{"compound": "monoclinic SnGe4Si", "space_group": "No. 6", "system": "In substitutional on Sn (next to 3 Ge and 1 Si), 1 of 4 replaced", "method": "HSE06", "remark": "doubtful: it includes the strain energy of another functional's geometry", "substitution energy [eV]": 0.47}
{"compound": "SrPdAgSi2", "space_group": "I-4m2", "system": "(100) surface, 8.7 Å film", "method": "vdW-DF3-opt2", "average DOS within approximately ±0.2 eV of the Fermi level [states/eV per atom]": 0.558}
{"compound": "Ir3Rh intermetallic", "system": "slab cut parallel to the (0001) plane, slab thickness of about 11 Å", "method": "PBEsol", "lattice parameter a [Å]": 5.405, "average nearest-neighbour interatomic distance [Å]": 2.679, "vertical height h between the lowest and highest atoms [Å]": 8.789}
{"compound": "KPbBr3", "space_group": "Cmcm", "method": "r2SCAN", "bulk modulus B [GPa]": 20}